Calculated properties

Q: What does HSE06 ΔSCF give for a Si atom (bonded to 1 H at 1.63 Å, 1 O at 1.64 Å and 2 Si at 2.33 Å; bonded to the added H; 1.3 Å into the Si from the interface) at a regular Si-Si bond with added H (charge +1; 1.2 Å into the Si from the interface) in a stack of nitrided SiO$_2$ film on the Si(001) substrate (remark: atoms' shifts narrowly missed their lab check; one small model of the interface; the frozen core made Si's shifts 12% too large in test molecules)?
A: The defect-induced shift in the Si 2p binding energy of the same atom is 1.04 eV.

Q: What does r2SCAN ΔSCF on HSE06 geometries give for a Si atom (bonded to 1 H at 1.74 Å and 4 C at 1.90 to 2.00 Å; bonded to the added H; 3.1 Å into the 4H-SiC from the interface at the Si face (0001) of 4H-SiC) at interstitial H (charge -1; 2.5 Å into the 4H-SiC from the interface at the Si face (0001) of 4H-SiC) in a stack of 4H-SiC with a nitrided SiO$_2$ dielectric on its polar faces (remark: atoms' shifts narrowly missed their lab check; one small model of the interface; the frozen core made Si's shifts 12% too large in test molecules)?
A: The defect-induced shift in the Si 2p binding energy of the same atom is -0.60 eV.

Q: What does PBEsol ΔSCF on r2SCAN geometries give for the N$_{i}$–S$_{Si}$ center in silicon-I (charge +1, atom: Si with 1 S at 2.33 Å and 3 Si at 2.34 to 2.38 Å, 2.3 Å from the defect) (remark: such values missed their lab check; one k-point can split like atoms by about 0.3 eV; the frozen core may make Si's shifts 10 to 20% too large; less sure, as charge may have moved towards the hole)?
A: The binding-energy shift of the Si 2p photoemission peak from its position in the defect-free material is 1.10 eV.